ScNa4O2F3 in R-3m; DFT (r2SCAN); density 3.17 g/cm^3; formation energy ΔE_cp relative to the most competing phases 3 meV atom⁻¹; cohesive energy 4.68 eV atom⁻¹
CoLiGeF8 in P-1; r2SCAN+U; density 3.69 g/cm^3
SiO2 in Ama2; GW (G0W0 from r2SCAN); calculated band gap E_g 9.7 eV; vs measured: SiO2 (phase not stated): band gap = 9.0 eV (indirect)
GeSb2O6 in P312; r2SCAN+rVV10; formation energy per atom -1.6 eV atom⁻¹
Mg3Na2K3H12 in R-3m; DFT (r2SCAN); average volume per atom 13 Å³/atom
CdSiO3 in C2/c; DFT (r2SCAN); density 5.14 g/cm^3; formation energy ΔE_cp relative to the most competing phases 21 meV atom⁻¹; cohesive energy 5.20 eV atom⁻¹; vs measured: CdSiO3 (orthorhombic): density = 4.93 g/cm³ (298 K)
ScTl3F6 in C2/c; DFT (r2SCAN); formation energy per atom -2.9 eV atom⁻¹
Ag3K4O4 in I4/mmm; DFT (r2SCAN) (remark: the magnetic order is undecided); maximum atomic magnetic moment μ_max 0.25 μB; magnetic polarization J 0.00 T; abs(P(E_F)) 0.0 %; energy advantage of parallel spin alignment over the best alternative arrangement -3.1 meV per magnetic atom